DFT results

compound & system & functional & remark & oxygen-17 quadrupolar coupling C_Q [MHz] \\
\hline
amorphous InGaZnO4 of low density (4.75 g/cm³) & O atom (bonded to 2 In, 1 Ga and 1 Zn; to 1 In, 1 Ga and 1 Zn without the defect; 3.41 Å from the defect) at interstitial H (charge +1; as a hydroxyl; nearest metals Zn at 2.6 Å, In at 2.6 Å, In at 2.7 Å, Ga at 3.3 Å and Ga at 3.6 Å) & LAK on r²SCAN geometries & such values missed their lab check; a learned potential made the glass; includes a lasting rearrangement of the glass & 3.08 \\